crystal; space group; system; method; remark; result
Sc4Sn3; I-43d, no. 220; neutral vacant Sc site, 28-atom supercell; TM; doubtful: the average over energy may be far from the value at the Fermi level itself, and can even change the other way; average DOS within approximately ±0.4 eV of the Fermi level 0.633 states/eV per atom
ordered In0.875Al0.125; Fm-3m, no. 225; -; PBEsol; doubtful; average DOS within approximately ±0.4 eV of the Fermi level 0.569 states/eV per atom
Ni2CuAl2; R3m; -; PBEsol; -; average DOS within approximately ±0.4 eV of the Fermi level 0.557 states/eV per atom
Nb2IrSi2; C2/m, no. 12; substitutional Bi impurity at the Si site (next to 1 Ir, 7 Nb and 1 Si), 1 out of 12; HSE12s; -; average DOS within approximately ±0.4 eV of the Fermi level 0.353 states/eV per atom
La2PtCuGe4; C2, no. 5; substitutional K impurity at the La site (next to 4 Cu, 10 Ge and 1 Pt), 1 out of 8; SOGGA; -; average DOS within approximately ±0.4 eV of the Fermi level 0.369 states/eV per atom
SrTa3O6; R3m, no. 160; -; PBEsol; -; average DOS within approximately ±0.4 eV of the Fermi level 0.413 states/eV per atom
GdCoC; P4_2/mmc, no. 131; substitutional Y impurity at the Gd site, with 25% yttrium; r2SCAN; -; "average DOS within approximately ±0.4 eV of the Fermi level 0.472 states/eV per atom; spin polarization ratio near the Fermi energy -27.50 %; net μ_spin per cell 25.12 μB; maximum local spin moment 6.959 μB"
Nb5CrCN5; Pm, no. 6; substitutional Hf impurity at the Nb site (site 2 of 5), 1 out of 10; PBEsol; not the ground state; "average DOS within approximately ±0.4 eV of the Fermi level 0.438 states/eV per atom; spin polarization ratio near the Fermi energy 6.57 %; maximum local spin moment 2.438 μB"
SrZn2Al6; P4/mmm, no. 123; substitutional Eu impurity at the Sr site, 1 out of 4; PBEsol; -; "average DOS within approximately ±0.4 eV of the Fermi level 0.556 states/eV per atom; spin polarization ratio near the Fermi energy 24.63 %; net μ_spin per cell 6.992 μB; maximum local spin moment 6.745 μB"
Ti3S4Se2; P3m1, no. 156; -; HSE06+D3(BJ); -; average DOS within approximately ±0.4 eV of the Fermi level 0.126 states/eV per atom
AgSn5; Fmmm, no. 69; neutral vacant Sn site (10-fold site), 24-atom supercell; BEEF-vdW; -; average DOS within approximately ±0.4 eV of the Fermi level 0.485 states/eV per atom
HfPt4Se10; P-3m1, no. 164; neutral Pt interstitial, 45-atom supercell; LDA; -; average DOS within approximately ±0.4 eV of the Fermi level 0.235 states/eV per atom
CuNiO2; I4_122, no. 98; -; r2SCAN-L; -; average DOS within approximately ±0.4 eV of the Fermi level 0.537 states/eV per atom
Cu3AsSe4; P-43m; -; r2SCAN+SOC; -; average DOS within approximately ±0.4 eV of the Fermi level 0.417 states/eV per atom
ThRh4B4; P4_2/nmc, no. 137; substitutional Ba impurity at the Th site, 1 out of 4; r2SCAN; -; average DOS within approximately ±0.4 eV of the Fermi level 0.418 states/eV per atom
NiAl3; Pnma, no. 62; substitutional Zn impurity at the Ni site, 1 out of 8; r2SCAN; doubtful; average DOS within approximately ±0.4 eV of the Fermi level 0.256 states/eV per atom
ordered Hf1.5Zr0.5Rh; P4mm, no. 99; substitutional vanadium impurity at the Hf site (next to 5 Hf, 4 Rh and 4 Zr), 1 out of 12; HSE06; -; average DOS within approximately ±0.4 eV of the Fermi level 0.528 states/eV per atom
hexagonal NbSi2; -; substitutional Sc impurity at the Nb site, with 16.7% scandium; PBEsol; -; average DOS within approximately ±0.4 eV of the Fermi level 0.279 states/eV per atom
BaCaZn; P4/nmm, no. 129; -; vdW-DF2; -; average DOS within approximately ±0.4 eV of the Fermi level 1.047 states/eV per atom
Fe5Co3; P4/mmm, no. 123; neutral vacant Co site (site 1 of 2), 32-atom supercell; r2SCAN; -; "average DOS within approximately ±0.4 eV of the Fermi level 0.371 states/eV per atom; spin polarization ratio near the Fermi energy -30.55 %; net μ_spin per cell 75.19 μB; maximum local spin moment 3.042 μB"
6H-BaFeO3; P6_3/mmc, no. 194; substitutional Cd impurity at the Fe site (site 2 of 2), 1 out of 6; optB88-vdW; -; "average DOS within approximately ±0.4 eV of the Fermi level 0.282 states/eV per atom; spin polarization ratio near the Fermi energy -34.26 %; net μ_spin per cell 17.2 μB; maximum local spin moment 3.614 μB"
Hf2Ta4C5; C2/m, no. 12; substitutional N impurity at the C site (next to 6 Hf), 1 out of 15; BEEF-vdW; -; average DOS within approximately ±0.4 eV of the Fermi level 0.311 states/eV per atom
Y2ScGaN; P4/mmm; neutral Ga-on-N antisite, 30-atom cell; HSE06; -; average DOS within approximately ±0.4 eV of the Fermi level 0.410 states/eV per atom
Ag4Al7; P1; Li substituting for Ag (site 2 of 4), 1 in 12; PBEsol; -; average DOS within approximately ±0.4 eV of the Fermi level 0.309 states/eV per atom
HfB12; Fm-3m, no. 225; substitutional Ga impurity at the B site, with 8.33% gallium; HSE06; -; average DOS within approximately ±0.4 eV of the Fermi level 0.103 states/eV per atom
alpha-Ta2C; P-3m1, no. 164; substitutional Ge impurity at the Ta site, 1 out of 18; LDA; -; average DOS within approximately ±0.4 eV of the Fermi level 0.288 states/eV per atom
ordered Pd4Te0.5S0.5; P-4, no. 81; -; HISS; -; average DOS within approximately ±0.4 eV of the Fermi level 0.328 states/eV per atom
CaAl2Si2; P6_3/mmc, no. 194; -; LDA; -; average DOS within approximately ±0.4 eV of the Fermi level 0.211 states/eV per atom
Pt2Al3; C2/m, no. 12; -; HSE06; -; average DOS within approximately ±0.4 eV of the Fermi level 0.158 states/eV per atom
TiMn2Cd; P4/mmm, no. 123; -; PBEsol; doubtful; "average DOS within approximately ±0.4 eV of the Fermi level 0.790 states/eV per atom; spin polarization ratio near the Fermi energy -73.16 %; maximum local spin moment 2.489 μB"
Zr10Ga3Bi3; P-62m; Ta substituting for Zr (next to 3 Bi, 3 Ga and 2 Zr), 10% Ta; r2SCAN; -; average DOS within approximately ±0.4 eV of the Fermi level 0.580 states/eV per atom
Ta6W5Mo; Immm, no. 71; neutral vacant Ta site (next to 2 Mo and 6 W), 24-atom supercell; OFR2; -; average DOS within approximately ±0.4 eV of the Fermi level 0.846 states/eV per atom